{"formula": "MgSiB4", "sg": "Pmmm", "xc": "hybrid DFT (HSE06)", "density of states within about 0.4 eV of the Fermi energy [states/eV per atom]": 0.127}
{"formula": "Cd2Zn4S2TeSe3", "sg": "Cm", "xc": "LMBJ", "calculated Eg (direct) [eV]": 2.141}